Calculated properties

We ran HSEsol on SnGeO4 in No. 65 and found that its theoretical minimum direct band gap is 2.795 eV.
When Mn2PI in No. 166 is calculated with PET-OMat-S (machine-learned potential) (remark: not the ground state), the ΔH_f is -0.16 eV/atom.
We ran rSCAN on AlSbO4 in No. 154 and found that its electron effective mass is 0.49 m₀.
When TiWO5 in No. 26 is calculated with PBE (remark: doubtful), the electron effective mass is 1.48 m₀.
We ran PBEsol on PbRuPAs in No. 156 and found that its a-axis lattice constant is 3.588 Å, its lattice parameter c is 8.237 Å, its ρ is 7.489 g/cm³ and its average nearest-neighbor distance is 2.416 Å.
We ran PBE on TiSi3C3Sn in No. 156 and found that its V/N is 14.1 Å3/atom.
We ran r²SCAN on HfTiO4 in No. 113 and found that its hole effective mass (harmonic mean over directions) is 2.376 m₀.
We ran PET-OMat-S (machine-learned potential) on SnPbGe2 in No. 31 (-1% biaxial strain in the (001) plane) and found that its V/N is 31.4 Å3/atom.
We ran PBEsol on Ti4In2NO in P-3m1 and found that its theoretical energy band gap is 0.00 eV.
We ran LDA on SnIn2SiO6 in No. 87 and found that its ΔH_f is -1.80 eV/atom.
When Ti6C5N in No. 164 is calculated with vdW-DF-cx, the N(E) within ~0.4 eV of E_F is 0.205 states/eV per atom.
When Ta2O5 in No. 25 is calculated with PBEsol, the ΔH_f is -2.87 eV/atom. Measurements on Ta2O5 (phase not stated) find a formation enthalpy of -486 kcal/mol (298 K).